Calculated properties

LAK predicts that CaRuIrSi2 [I-4m2] has a density of states within about 0.2 eV of the Fermi level of 0.454 states/eV per atom.
HSE06 hybrid DFT gives Au3InSb [P-6m2] a density of states within about 0.2 eV of the Fermi level of 0.494 states/eV per atom.
v2-sregTM predicts that HfTiCSi [Pmn2_1] has a density of states within about 0.2 eV of the Fermi level of 0.348 states/eV per atom.
TM predicts that Hf2IrPtCu2Al2 [P-4m2] has a density of states within about 0.2 eV of the Fermi level of 0.496 states/eV per atom.
r2SCAN meta-GGA gives Sc4S [R-3m] a density of states within about 0.2 eV of the Fermi level of 1.237 states/eV per atom.
r2SCAN meta-GGA gives cubic perovskite SrFeO3 (+3% uniaxial strain along [001]) a density of states within about 0.2 eV of the Fermi level of 0.157 states/eV per atom, a spin polarisation near the Fermi level of 21.62 %, a largest spin moment on one atom of 3.309 μB, an energy relative to the unstrained cell of 5.417 meV/atom and a uniaxial stress, positive in tension of 5.347 GPa. When unstrained SrFeO3 (cubic perovskite, Pm-3m) is measured, the ordered moment is 2.7 μB (for Fe, spiral order, near-stoichiometric oxygen).
HSE06 hybrid DFT gives InZn [Pmmn] (on the lattice of InSn) a density of states within about 0.2 eV of the Fermi level of 0.455 states/eV per atom and a mean Fermi velocity of 11.26 10⁵ m/s.
HSE06 hybrid DFT gives Ag2CuSiTe4 [I-42m] a density of states within about 0.2 eV of the Fermi level of 0.436 states/eV per atom.
vdW-DF3-opt1 predicts that IrCuGaAl [Cmme] has a density of states within about 0.2 eV of the Fermi level of 0.090 states/eV per atom.
r2SCAN meta-GGA predicts that PtPd5 [P-6m2] has a density of states within about 0.2 eV of the Fermi level of 2.129 states/eV per atom, a Drude plasma energy (mean over directions) of 6.342 eV, a Drude plasma energy (in the basal plane) of 6.826 eV, a Drude plasma energy (along c) of 5.240 eV, a resistivity times mean free path, ρλ (mean over directions) of 4.808 10⁻¹⁶ Ω m² and a resistivity times mean free path, ρλ (in the basal plane) of 3.966 10⁻¹⁶ Ω m².
HSEsol+SOC predicts that Cs2AuCdI [P4/nmm] (at 4 GPa) (remark: doubtful) has a density of states within about 0.2 eV of the Fermi level of 0.241 states/eV per atom.
LDA (VWN) gives Sn2SSeTe2 [P3m1] (+1% biaxial strain in the (0001) plane) a density of states within about 0.2 eV of the Fermi level of 0.337 states/eV per atom.